First-principles data

At the HSE06 level, Co on the In site in Ga2 In6 O8 Pt1 (space group Fm-3m, no. 225) (1 of 12 replaced) (remark: doubtful: it includes the strain energy of another functional's geometry) shows a substitution energy E_sub of 1.20 eV.
At the rVV10 level, Y on the Bi site (site 2 of 2) in Bi4 Ge1 Te7 (space group P-3m1, no. 164) (1 of 16 replaced) shows a substitution energy E_sub of -2.72 eV.
At the PBEsol level, Ge on the Bi site in Ba2 Bi1 Nb1 O6 (space group C2/c, no. 15) (1 of 4 replaced) shows a substitution energy E_sub of 0.29 eV.
At the WC level, Ga on the Zn site in Ag5 Ca2 Zn2 (space group P4/mmm, no. 123) (1 of 8 replaced) (remark: doubtful: it includes the strain energy of another functional's geometry) shows a substitution energy E_sub of -0.41 eV.
According to r2SCAN, Ag on the vanadium site in A15 V3Au (1 of 24 replaced) has a substitution energy E_sub of 1.04 eV.
At the HSE06 level, Sr on the Y site (next to 2 Al, 10 Y and 1 Zn) in Al2 Y8 Zn1 (space group P-1, no. 2) (1 of 24 replaced) (remark: doubtful: it includes the strain energy of another functional's geometry) shows a substitution energy E_sub of 0.75 eV.
At the HSE06 level, vanadium on the Ti site in Fe3 Sc1 Ti2 (space group P4/mmm, no. 123) (1 of 8 replaced) shows a substitution energy E_sub of 0.25 eV.
At the PET-OMat-S (machine-learned potential) level, P on the S site (site 4 of 5) in Mo3 S5 Te3 Zr1 (space group P3m1, no. 156) (1 of 20 replaced) (remark: doubtful: it includes the strain energy of another functional's geometry) shows a substitution energy E_sub of 1.71 eV.
At the SOGGA level, Ni substituting for Pd in PdAu2Sn3 (space group R-3c) (1 in 4) shows a substitution energy E_sub of 0.67 eV.
At the r2SCAN level, Te on the Ca site in powellite (calcium molybdate) (1 of 8 replaced) shows a substitution energy E_sub of 9.40 eV.
According to OFR2, Sc on the Nb site in L12 NbRu3 (1 of 8 replaced) (remark: doubtful: it includes the strain energy of another functional's geometry) has a substitution energy E_sub of 0.47 eV.
At the r2SCAN+rVV10 level, Ga on the Fe site in Cs4 Fe1 O3 (space group P-1, no. 2) (1 of 4 replaced) (remark: doubtful: it includes the strain energy of another functional's geometry) shows a substitution energy E_sub of -0.10 eV.
At the r2SCAN+rVV10 level, P substituting for O in ScOF (space group Pnma) (1 in 16) shows a substitution energy E_sub of 9.14 eV.
At the MACE-MPA-0 (machine-learned potential) level, Zr on the W site in Mo5 Ta1 W2 (space group I4/mmm, no. 139) (1 of 8 replaced) shows a substitution energy E_sub of -0.04 eV.
According to SevenNet-0 (machine-learned potential), F on the S site in Pb3 S1 Se1 Te1 (space group C2/m, no. 12) (1 of 6 replaced) has a substitution energy E_sub of -2.11 eV.
According to r2SCAN+D3(BJ)-ATM, Ag on the Mg site in Cd2 Hg1 Mg1 S4 (space group I-42m, no. 121) (1 of 4 replaced) has a substitution energy E_sub of 3.94 eV.